Calculated properties

hybrid DFT (HSE06) run on K2O [P42/mnm] finished: theoretical lowest direct band-gap energy E_dir = 1.871 eV
DFT (PBEsol) run on Fe5Pt4 [I4/mmm], alternating spin-up and spin-down (001) planes finished: theoretical bandgap energy = 0.00 eV
mBEEF run on PtSTe [F-43m] finished: theoretical lowest direct band-gap energy E_dir = 1.137 eV
vdW-DF-cx run on CoGaGe [Pnma], -0.75% (001) biaxial strain finished: density of electronic states g(E) within roughly 0.4 eV on either side of the Fermi level = 0.595 states/eV per atom